Simulation summary

crystal; system; theory; remark; result
hydroxylated α-Al2O3(0001), with 15.3 bridging OH per nm²; "surface O atom (bonded to 2 Al, and to Si of the adsorbate; level with the adsorbate-free surface's top heavy atom; one of 2 alike) beside the adsorbed product of the step O-H* + O-SiCl3* → (O)2SiCl2* + HCl (earlier: SiCl4 binds at O-H and loses Cl as HCl), coverage 0.73 per nm²"; r2SCAN ΔSCF on r2SCAN+rVV10 geometries; "its lab check passed, but had no case like this; the product may have lower forms"; "BE(O 1s) relative to E_vac of the surface prior to adsorption (single-line experimental calibration) 534.95 eV; oxygen 1s core-electron binding energy shift (ΔCEBE) from the same level in the substrate 0.71 eV; initial-state term of ΔEB(O 1s) relative to the substrate line 0.41 eV; core-hole screening contribution to the O 1s BE shift relative to the substrate signal 0.30 eV"
α-cristobalite SiO2(101) with 4.9 Q³ silanols/nm²; "O atom (in C3H7O2V; bonded to V) of the adsorbed product of the step O-VO(OiPr)2* + H → O-VO(OiPr)* + iPrOH (earlier: VO(OiPr)3 binds at O-H and loses OiPr as iPrOH), coverage 0.61 per nm²"; PBEsol ΔSCF on r2SCAN+rVV10 geometries; "its lab check passed, but had no case like this; the product may have lower forms"; "BE(O 1s) relative to E_vac of the surface prior to adsorption (single-line experimental calibration) 536.25 eV; oxygen 1s core-electron binding energy shift (ΔCEBE) from the same level in the substrate -1.69 eV"
Y2O3(111) (bixbyite, fluorinated, bridging F at 3.1 nm⁻²); "surface O atom (bonded to H and 3 Y; 0.5 Å below the adsorbate-free surface's top heavy atom) beside reacted HCOOH (split into CHO2 (on Y) and H (on O)), coverage 0.52 per nm²"; PBEsol ΔSCF on r2SCAN+rVV10 geometries; "its lab check passed, but had no case like this; other products may be lower"; "BE(O 1s) relative to E_vac of the surface prior to adsorption (single-line experimental calibration) 536.71 eV; oxygen 1s core-electron binding energy shift (ΔCEBE) from the same level in the substrate 2.49 eV"
ZnO(0001) (wurtzite, hydroxylated, 5.6 bridging OH/nm²); "surface O atom (bonded to H and Zn, and to In of the adsorbate; donating an H bond to O; 0.5 Å above the adsorbate-free surface's top heavy atom) beside the adsorbed product of the step O-InMe(dmp)* + H2O → O-In(OH)(dmp)* + CH4 (earlier: InMe2(dmp) binds at O-H and loses Me as CH4; dmp = 3-dimethylaminopropyl), coverage 0.92 per nm²"; PBEsol ΔSCF on r2SCAN+rVV10 geometries; "its lab check passed, but had no case like this; the slab has an unscreened polarization field; the slab's own field lowers the top's lines by roughly 0.2 eV against the substrate's; the product may have lower forms"; "BE(O 1s) relative to E_vac of the surface prior to adsorption (single-line experimental calibration) 534.11 eV; oxygen 1s core-electron binding energy shift (ΔCEBE) from the same level in the substrate 0.58 eV"
(-111)-oriented monoclinic HfO2 after surface hydroxylation (2.3 × 10¹⁴ terminal and 2.3 × 10¹⁴ bridging OH groups/cm²); "surface O atom (bonded to Hf, and to Hf of the adsorbate; 0.1 Å above the adsorbate-free surface's top heavy atom) beside reacted Hf(NEt2)4 (turned into C16H41HfN4 (with H from the slab, on O)), coverage 0.57 per nm²"; r2SCAN ΔSCF on r2SCAN+rVV10 geometries; "its lab check passed, but had no case like this; other products may be lower"; "BE(O 1s) relative to E_vac of the surface prior to adsorption (single-line experimental calibration) 533.96 eV; oxygen 1s core-electron binding energy shift (ΔCEBE) from the same level in the substrate -1.24 eV; initial-state term of ΔEB(O 1s) relative to the substrate line -1.21 eV; core-hole screening contribution to the O 1s BE shift relative to the substrate signal -0.03 eV"
a-InGaZnO4 with OH coverage of 6.9 nm⁻²; "surface O atom (bonded to 2 Ga; 1.0 Å below the adsorbate-free surface's top heavy atom) beside the adsorbed product of the step O-H* + O-Ta(NMe2)4* → (O)2Ta(NMe2)3* + HNMe2 (earlier: Ta(NMe2)5 binds at O-H and loses NMe2 as HNMe2), coverage 0.86 per nm²"; r2SCAN ΔSCF on r2SCAN+rVV10 geometries; "its lab check passed, but had no case like this; one small patch, and a learned potential made the glass; the surface is metastable, as it has a lower form; the product may have lower forms"; "BE(O 1s) relative to E_vac of the surface prior to adsorption (single-line experimental calibration) 534.97 eV; oxygen 1s core-electron binding energy shift (ΔCEBE) from the same level in the substrate 0.42 eV; initial-state term of ΔEB(O 1s) relative to the substrate line 0.04 eV; core-hole screening contribution to the O 1s BE shift relative to the substrate signal 0.38 eV"
TiO2(110) (rutile, clean surface); "O atom (in CHO2; bonded to C, and to Ti of the surface; one of 2 alike) of reacted HCOOH (split into CHO2 (on Ti) and H (on O)), coverage 0.87 per nm²"; HSE06 ΔSCF on r2SCAN+rVV10 geometries; other products may be lower; "BE(O 1s) relative to E_vac of the surface prior to adsorption (single-line experimental calibration) 538.12 eV; oxygen 1s core-electron binding energy shift (ΔCEBE) from the same level in the substrate 1.98 eV"
amorphous Si2N2O surface with NH2, OH and NH densities of 1.7, 3.4 and 3.4 nm⁻², respectively; "O atom (in CO; bonded to C; accepting an H bond from N) of reacted CO (turned into CH2NO (with NH2 from the slab, on Si)), coverage 0.85 per nm²"; PBEsol ΔSCF on r2SCAN+rVV10 geometries; "its lab check passed, but had no case like this; one small patch, and a learned potential made the glass; the surface is metastable, as it has a lower form; other products may be lower"; "BE(O 1s) relative to E_vac of the surface prior to adsorption (single-line experimental calibration) 536.28 eV; oxygen 1s core-electron binding energy shift (ΔCEBE) from the same level in the substrate -0.07 eV"
OH-terminated m-ZrO2(001) (7.5 bridging OH nm⁻²); "O atom (in C6H17HfN2O; bonded to H and Hf, and to Zr of the surface) of the adsorbed product of the step O-Hf(NEtMe)3* + H2O → O-Hf(NEtMe)2(OH)* + HNEtMe (earlier: Hf(NEtMe)4 binds at O-H and loses NEtMe as HNEtMe), coverage 0.93 per nm²"; HSE06 ΔSCF on r2SCAN+rVV10 geometries; "its lab check passed, but had no case like this; the product may have lower forms"; "BE(O 1s) relative to E_vac of the surface prior to adsorption (single-line experimental calibration) 536.73 eV; oxygen 1s core-electron binding energy shift (ΔCEBE) from the same level in the substrate 1.68 eV"
clean In0.5Ga0.5As(110); O atom (bonded to C, and to Ga of the surface) of intact adsorbed HCOOH, coverage 0.69 per nm²; PBEsol ΔSCF on r2SCAN+rVV10 geometries; "its lab check passed, but had no case like this; the alloy is an ordered stand-in; less sure, as electrons probably drifted into a level that the hole pulls down"; BE(O 1s) relative to E_vac of the surface prior to adsorption (single-line experimental calibration) 537.77 eV
OH/H-terminated Si(100)-(2×1) (one of each per dimer, all OH on the same side of the dimer row); "surface O atom (bonded to Si, and to Sn of the adsorbate; level with the adsorbate-free surface's top heavy atom) beside the adsorbed product of the step O-H* + Sn(NMe2)4 → O-Sn(NMe2)3* + HNMe2, coverage 0.85 per nm²"; PBEsol ΔSCF on r2SCAN+rVV10 geometries; "its lab check passed, but had no case like this; the surface is metastable, as it has a lower form; the product may have lower forms"; BE(O 1s) relative to E_vac of the surface prior to adsorption (single-line experimental calibration) 535.33 eV
bare (0001)-oriented β-Si3N4 surface; O atom (bonded to H and O, and to Si of the surface) of intact adsorbed H2O2, coverage 0.67 per nm²; PBEsol ΔSCF on r2SCAN+rVV10 geometries; "its lab check passed, but had no case like this; the surface is metastable, as it has a lower form; at best metastable, as a reacted form is lower; less sure, as electrons probably drifted into a level that the hole pulls down"; BE(O 1s) relative to E_vac of the surface prior to adsorption (single-line experimental calibration) 541.15 eV
Ru(0001)–amorphous SiO2–Ru(0001) junction with O added at an areal density of 1.1 nm⁻²; "O atom (bonded to 1 Si at 1.58 Å and 1 La at 2.25 Å with an angle of 110°; bonded to the added La; 3.5 Å into the amorphous SiO2 from the electrode's outer plane) at La on Si's site (2.8 Å into the amorphous SiO2 from the electrode's outer plane) in a stack"; r2SCAN ΔSCF; "atoms' shifts narrowly missed their lab check; one small model of the interface; the oxide's binding energies are probably too high"; O 1s CEBE (zero at EF, scale calibrated to one measured line) 530.14 eV
bixbyite-phase In2O3(111) after hydroxylation, with 3.4 OH/nm² in bridging positions; "O atom (in C2H6InO3; bonded to H and O; donating an H bond to O) of the adsorbed product of the step O-InMe2* + O3 → O-InMe(CH2-OOOH)* (earlier: InMe3 binds at O-H and loses Me as CH4), coverage 0.56 per nm²"; HSE06 ΔSCF on r2SCAN+rVV10 geometries; "its lab check passed, but had no case like this; the product may have lower forms; less sure, as electrons probably drifted into a level that the hole pulls down"; "BE(O 1s) relative to E_vac of the surface prior to adsorption (single-line experimental calibration) 537.87 eV; oxygen 1s core-electron binding energy shift (ΔCEBE) from the same level in the substrate 4.04 eV"
clean Cu(111) surface; "O atom (in C11H10Co2O5; bonded to C; O-C 1.16 Å; one of 4 alike) of the adsorbed product of the step CCTBA → CO* + C11H10Co2O5* (CCTBA dissociates at its Co-C bond), coverage 1.14 per nm²"; r2SCAN ΔSCF on r2SCAN+rVV10 geometries; "its lab check passed, but had no case like this; the product may have lower forms"; BE(O 1s) relative to the Fermi edge with single-line experimental calibration 531.87 eV
bare hexagonal La2O3(0001); "surface O atom (bonded to 4 La; 0.6 Å below the adsorbate-free surface's top heavy atom) beside intact adsorbed pyridine, coverage 0.83 per nm²"; PBEsol ΔSCF on r2SCAN+rVV10 geometries; "its lab check passed, but had no case like this; a little less sure, as it converged slowly"; BE(O 1s) relative to E_vac of the surface prior to adsorption (single-line experimental calibration) 533.27 eV